First-principles data

With LDA, we obtain for Al2PSb (R-3m) (remark: doubtful) a Fermi velocity averaged over the Fermi surface of 10.38 10⁵ m/s.

Calculations on WSi2 (Fm-3m) with WC (remark: doubtful) yield a Fermi velocity averaged over the Fermi surface of 4.764 10⁵ m/s.

With r²SCAN, we obtain for AgSn (P3m1) a Fermi velocity averaged over the Fermi surface of 11.61 10⁵ m/s.

Calculations on InFeCo2 (No. 225) (lattice fixed to that of Co2FeAl) with LAK yield a Fermi velocity averaged over the Fermi surface of 5.862 10⁵ m/s and a maximum spin magnetic moment on a single atom of 2.942 Bohr magnetons.

Calculations on ordered In0.75Ga0.25 (No. 65) (-4.5% biaxial strain parallel to (100), zero out-of-plane strain) with PBEsol (remark: doubtful) yield a Fermi velocity averaged over the Fermi surface of 11.64 10⁵ m/s and a ΔE vs. the undeformed cell of 42.51 meV/atom.

As measured, Fe0.5Ni0.5 (alloy, Fm-3m) has an ordered moment of 2.6 μB (for Fe, neutron diffraction and magnetometry). Calculations on NiFe (No. 166) with PBEsol yield a Fermi velocity averaged over the Fermi surface of 3.608 10⁵ m/s, a spin polarization P close to the Fermi level of -51.13 % and a maximum spin magnetic moment on a single atom of 2.460 Bohr magnetons.

Calculations on Ag3Zn (Pm-3m) with PBE yield a Fermi velocity averaged over the Fermi surface of 11.84 10⁵ m/s.

Calculations on hcp Re (P63/mmc) (+0.8% uniaxial strain along [1-100]) with LDA (remark: doubtful) yield a Fermi velocity averaged over the Fermi surface of 4.960 10⁵ m/s.

With PBE, we obtain for AlCo (No. 187) a Fermi velocity averaged over the Fermi surface of 4.536 10⁵ m/s, a spin polarization P close to the Fermi level of -19.09 % and a maximum spin magnetic moment on a single atom of 0.682 Bohr magnetons.

Calculations on Gd2SeP (No. 166) (+0.5% biaxial strain parallel to (0001)) with r²SCAN yield a Fermi velocity averaged over the Fermi surface of 6.224 10⁵ m/s and a maximum spin magnetic moment on a single atom of 6.809 Bohr magnetons.

With r²SCAN, we obtain for NiAuSeTe (No. 160) (under 12 GPa pressure) a Fermi velocity averaged over the Fermi surface of 6.573 10⁵ m/s.

Calculations on SnCuNi2 (No. 187) with PBE (remark: doubtful) yield a Fermi velocity averaged over the Fermi surface of 4.111 10⁵ m/s.

With PBE+SOC, we obtain for BaY2Zr (P-6m2) (remark: doubtful) a Fermi velocity averaged over the Fermi surface of 2.384 10⁵ m/s.

With r²SCAN, we obtain for CuAl (No. 166) (+0.5% biaxial strain parallel to (10-10)) (remark: doubtful) a Fermi velocity averaged over the Fermi surface of 8.012 10⁵ m/s.

Calculations on ordered HfSi0.5Ge0.5 (No. 47) with vdW-DF-cx (remark: doubtful) yield a Fermi velocity averaged over the Fermi surface of 4.312 10⁵ m/s.

With optB88-vdW, we obtain for L12 Pt3Cr (remark: doubtful) a Fermi velocity averaged over the Fermi surface of 2.841 10⁵ m/s.